Simulation summary

Formula; Case; Functional; Remark; Te(attacked)–O(leaving) distance [Å]; d(Te–N) between the attacked atom and the N from the molecule [Å]; Internuclear distance r from the transferred H to the N of the attacking molecule [Å]; Distance between the leaving-group oxygen and the transferring hydrogen [Å]
amorphous phase of TeO2; reaction Te-O + NH3 → Te-NH2 + H-O of one molecule with one Te-O bond, at one 1.84 Å bond picked for a low transition state, with the attacked Te bonded to 4 O, and the leaving O to 1 Te, with the molecule beside it, before it reacts; r2SCAN+rVV10; a learned potential made the glass; 1.86; 2.18; 1.02; 2.60